Computed values

Crystal  Symmetry  Case  Theory  Remark  Result
wurtzite GaN alloyed with Nd at 16.7% of the cation sites  -  stress-free, one quasi-random Ga40Nd8N48 cell, uniform polarization reversal through the layered hexagonal structure  r²SCAN+rVV10  this method missed its lab check; real films switch at far lower fields  intrinsic switching field from the maximum slope of the energy path, forward 32.1 MV/cm; intrinsic coercive field from the maximum slope of the switching path, backward 31.7 MV/cm
unmodified tungsten (110)  -  ordered monolayer of the phosphonic acid C12H11O3P (R-PO(OH)2 → RPO3H* + ½ H2, R = biphenyl-4-yl), 4.04 molecules per nm², 2 per cell  rev-vdW-DF2  this kind of calculation missed its lab check; such changes were mostly too negative  work function change upon coating -2.80 eV
polar orthorhombic Hf$_{0.5}$Zr$_{0.5}$O$_{2}$ (space group Pca2_1) with 3.12% of the cations replaced by Al and 3.12% by Ta  -  stress-free, one quasi-random Hf15Zr15AlTaO64 cell, uniform polarization reversal with the polar and spacer layers swapping roles  r²SCAN+rVV10  -  average anion displacement relative to the cations 0.542 angstrom; average dynamical charge per anion along the switching path -1.96 e
anatase TiO2  -  (001) film clamped to the lattice of SrRuO3, space group P41212  PBEsol  not checked against measurements  E(strained) − E(stress-free) 68.8 meV per formula unit; average in-plane stress (tensile positive) 8.2 GPa; applied in-plane strain ε$_{∥}$ (biaxial, tensile > 0) 3.46 %
[Bi(C$_{6}$H$_{4}$O$_{2}$)(H$_{2}$O)$_{3}$]⁺(aq)  -  roughly square pyramidal, singlet, ligand bound by 2 phenolic O; ligand, in any protonation state: catecholate  ωB97M-V/SMD//B3LYP-D4 with no outer waters  -  HOMO energy -7.902 eV; E$_{LUMO}$ (possibly a diffuse state) 0.449 eV; continuum solvation energy -374.4 kJ mol⁻¹; dipole moment (origin at the center of mass) 12.70 D
bixbyite In2O3  Ia-3  vacancy of In next to a vacancy of O, charge 0, spin 1/2, on the In site with 6 O at a mean 2.19 Å, about C1 symmetry, nucleus: In with 6 O at 2.05 to 2.28 Å, 2.28 Å from the atom with the most spin  DD-PBE0 on HSE06 geometries  this charge is never the stable one; the isotropic part lacks core polarization  ¹¹⁵In isotropic hyperfine constant -53.2 MHz; axial hyperfine parameter b for indium-115 (with A∥ = a + 2b) -2.07 MHz
α-quartz SiO$_{2}$  P3$_{2}$21, trigonal  F substituting for O neighboring Hf substituting for Si ($\mathrm{F_{O}}$–$\mathrm{Hf_{Si}}$), charge +1  r2SCAN  such values missed their lab check  defect-induced change in the 1s binding energy of one oxygen atom 3.4 Å from the center of the defect (initial-state model, relative to the perfect crystal) 0.63 eV; defect-induced change in the 1s binding energy of one oxygen atom 3.7 Å from the center of the defect (initial-state model, relative to the perfect crystal) 2.35 eV; initial-state O 1s core-level shift (CLS, binding-energy scale) from the perfect lattice for one atom in the shell 3.8 Å from the defect center, ranked 3rd of the shell's 3 site classes by decreasing value 0.62 eV; O 1s BE(defective) − BE(pristine), initial state only, single atom, 2nd highest value of 3 kinds of site at 3.8 Å from the defect centre 1.28 eV; initial-state ΔE$_{B}$(O 1s), defective minus perfect crystal, for a single atom 3.8 Å from the defect centre (highest signed value of 3 site types there) 2.18 eV; initial-state ΔE$_{B}$(O 1s), defective minus perfect crystal, for a single atom 4.2 Å from the defect centre (lower signed value of 2 site types there) 0.45 eV
the gas-phase dissociative electron attachment e⁻ + RuF3(OH) → RuF2(OH) + F⁻  -  -  PBE0-D3(BJ)//ωB97X-D3(BJ)  not checked against measurements; a ground state's spin is unsure  thermochemical threshold at 0 K 0.25 eV
β-Si$_{3}$N$_{4}$  -  vanadium substituting for Si, net spin 2 μB at charge -1 and 3 μB at charge -2  DD-r²SCAN  such values missed their lab check  PL FWHM (0 K, hole capture, initial charge -2) 0.60 eV
HfO$_{2}$ in the monoclinic P21/c phase  -  clamped to the polar phase's (111) plane at +2% biaxial strain, in its own lowest orientation  r2SCAN  not checked against measurements  relative energy (polar Pca2_1 film = 0) -18.3 meV per formula unit
GaPdHf  P$\bar{6}$2c, hexagonal  r2SCAN structure  PBEsol  -  average carrier speed at the Fermi level 2.54 ×10⁵ m/s
the reaction Si3H8* → SiH3SiH2SiH2* + H* on Ni-terminated δ-Ni2Si(100) (axes b < a < c)  -  -  optB88-vdW//rev-vdW-DF2  the same calculation in rev-vdW-DF2 missed its lab check; an adsorbate has partly split; the barrier may be too low, as DFT didn't follow the whole path; it probably has a faster way to split  E$_{a}$ from the adsorbed reactant 0.03 eV
free pair of neutral argon and cobalt atoms  -  lowest electronic state found, the interaction energy over the bare nuclei's repulsion  scalar-relativistic r²SCAN  not checked against measurements  screening function at an interatomic distance of 0.2 Å 0.263; screening function at an interatomic distance of 0.25 Å 0.206; screening function at an interatomic distance of 0.3 Å 0.160; screening function at an interatomic distance of 0.35 Å 0.125; screening function at an interatomic distance of 0.4 Å 0.0995; screening function at an interatomic distance of 0.45 Å 0.0807
bare NiAl(110)  -  O atom (bonded to C, and to Al of the surface) of intact adsorbed EtCOOH, coverage 1.08 per nm²  RPBE ΔSCF on r²SCAN+rVV10 geometries  not checked against measurements  core-level O 1s binding-energy shift (relative to O bonded to C in gaseous EtCOOH, after adding the adsorbate-free surface's work function) -0.72 eV
B–Cl bond scission of BCl* to B* + Cl* over Rh(211)  -  -  rev-vdW-DF2  -  boron-chlorine distance in the activated complex (bond being broken) 2.12 angstrom; transition-state imaginary-mode wavenumber with immobile slab atoms, sign dropped 101 1/cm; transition-state net Bader charge of the adsorbate -0.01 e; ΔZPE‡ (forward) -0.01 eV
2-atom Cu cluster on the bare α-Al$_{2}$O$_{3}$(0001) surface  -  lowest form found, unreacted with the surface  PBEsol  the same calculation in r2SCAN+rVV10 missed its lab check; the flat form isn't level  energy per atom to break the cluster up completely into isolated adatoms on the surface 1.13 eV; ΔE for detaching one adatom to infinite separation on the surface 2.26 eV; E/atom above the bulk metal 1.75 eV; average energy per atom needed to remove all atoms of the cluster from the surface to vacuum as free atoms 2.33 eV